We ran PBEsol on a Mg-on-Ru substitution in B2 AlRu in Pm3̄m, no. 221 (remark: not checked against measurements) and found that its formation energy relative to the unstrained crystal at -1.5% hydrostatic volume strain is 117 meV, its formation energy relative to the unstrained crystal at +1.5% hydrostatic volume strain is -120 meV, its ΔEf at -2% biaxial strain in the (001) plane is 149 meV, its ΔEf at +2% biaxial strain in the (001) plane is -174 meV, its formation energy change ΔE_form (uniaxial stress ∥ [100], -1% strain) is 27 meV and its formation energy change ΔE_form (uniaxial stress ∥ [100], +1% strain) is -30 meV. When the Al-B pair (Al_{C}–B_{C}) in C in Fd3̄m, no. 227 (charge-state-specific ground-state geometry) is calculated with HSE06, the shift of the defect formation energy on -1.5% hydrostatic volume change, q = +1, Fermi level pinned at the valence band maximum is 459 meV, the shift of the defect formation energy on +1.5% hydrostatic volume change, q = +1, Fermi level pinned at the valence band maximum is -454 meV and the change in defect formation energy at -2% biaxial strain in the (001) plane, most favorable orientation, charge state +1, Fermi level at the VBM is 1049 meV. We ran HSE06 on an O-on-F substitution in CaF₂ in Fm3̄m, no. 225 (charge-state-specific ground-state geometry) (remark: the supercell may bias an open shell's anisotropy; not checked against measurements) and found that its hydrostatic strain-induced shift in formation energy for charge state q = 0 at ΔV/V = -1.5% is 18 meV, its hydrostatic strain-induced shift in formation energy for charge state q = 0 at ΔV/V = +1.5% is -18 meV, its formation energy shift for q = 0 under -2% in-plane biaxial strain on (001), energetically preferred orientation is -8 meV, its formation energy shift for q = 0 under +2% in-plane biaxial strain on (001), energetically preferred orientation is -119 meV, its strain-induced shift in formation energy for the lowest-energy defect orientation, uniaxial stress along [110], -1% strain, q = 0 is -1 meV and its strain-induced shift in formation energy for the lowest-energy defect orientation, uniaxial stress along [110], +1% strain, q = 0 is -16 meV. When a N-on-O substitution in GaInO₄Zn in P2/m, no. 10 (ordered cation sublattice, most stable configuration taken separately for each charge state) is calculated with HSE06 (remark: the supercell may bias an open shell's anisotropy; not checked against measurements), the hydrostatic strain-induced shift in formation energy for charge state q = 0 at ΔV/V = -1.5% is 40 meV, the hydrostatic strain-induced shift in formation energy for charge state q = 0 at ΔV/V = +1.5% is -41 meV, the formation enthalpy change of the defect in charge state 0 with -2% equibiaxial strain in the (001) plane is 8 meV, the formation enthalpy change of the defect in charge state 0 with +2% equibiaxial strain in the (001) plane is 29 meV, the formation energy relative to the unstrained crystal at -1% strain under [100] uniaxial stress, defect charge 0 is -5 meV and the formation energy relative to the unstrained crystal at +1% strain under [100] uniaxial stress, defect charge 0 is 7 meV. When a Sb-on-Ti substitution in rock-salt CTi is calculated with PBEsol (remark: not checked against measurements), the formation energy relative to the unstrained crystal at -1.5% hydrostatic volume strain is 153 meV, the formation energy relative to the unstrained crystal at +1.5% hydrostatic volume strain is -150 meV, the ΔEf at -2% biaxial strain in the (001) plane is 327 meV, the ΔEf at +2% biaxial strain in the (001) plane is -307 meV, the formation energy change ΔE_form (uniaxial stress ∥ [100], -1% strain) is 65 meV and the formation energy change ΔE_form (uniaxial stress ∥ [100], +1% strain) is -63 meV. We ran PBEsol on Sb on Ni's site in MnP-type NiSi in Pnma (remark: not checked against measurements) and found that its formation energy relative to the unstrained crystal at -1.5% hydrostatic volume strain is 292 meV, its formation energy relative to the unstrained crystal at +1.5% hydrostatic volume strain is -286 meV, its ΔEf at -2% biaxial strain in the (001) plane is 507 meV, its ΔEf at +2% biaxial strain in the (001) plane is -578 meV, its formation energy change ΔE_form (uniaxial stress ∥ [100], -1% strain) is 32 meV and its formation energy change ΔE_form (uniaxial stress ∥ [100], +1% strain) is -36 meV. We ran HSE06 on interstitial Ge in zinc-blende SiGe in F-43m (an ordered alloy, in its lowest form at each charge) (remark: the same atoms are lower as another defect; not checked against measurements) and found that its hydrostatic strain-induced shift in formation energy for charge state q = 0 at ΔV/V = -1.5% is 144 meV, its hydrostatic strain-induced shift in formation energy for charge state q = 0 at ΔV/V = +1.5% is -141 meV, its formation energy shift for q = 0 under -2% in-plane biaxial strain on (001), energetically preferred orientation is 206 meV, its formation energy shift for q = 0 under +2% in-plane biaxial strain on (001), energetically preferred orientation is -312 meV, its strain-induced shift in formation energy for the lowest-energy defect orientation, uniaxial stress along [110], -1% strain, q = 0 is 21 meV and its strain-induced shift in formation energy for the lowest-energy defect orientation, uniaxial stress along [110], +1% strain, q = 0 is -124 meV. We ran PBEsol on Sn on Si's site in fluorite-type CoSi2 in Fm-3m (remark: not checked against measurements) and found that its formation energy relative to the unstrained crystal at -1.5% hydrostatic volume strain is 184 meV, its formation energy relative to the unstrained crystal at +1.5% hydrostatic volume strain is -178 meV, its ΔEf at -2% biaxial strain in the (001) plane is 207 meV, its ΔEf at +2% biaxial strain in the (001) plane is -167 meV, its formation energy change ΔE_form (uniaxial stress ∥ [100], -1% strain) is 31 meV and its formation energy change ΔE_form (uniaxial stress ∥ [100], +1% strain) is -28 meV.